We ran HISS on Si-site Sb near the boundary between SiO2 and polar-face 4H-SiC (SiC side of interface 2 between C-face 4H-SiC(000-1) and SiO2, depth 1.3 Å, site with bonds to 4 C) (remark: one site in one model; shallow levels aren't counted; includes a wider rearrangement of the stack) and found that its most stable defect charge state at the valence-band edge of 4H-SiC is 1 e and its q(E_F = E_C), 4H-SiC is -1 e.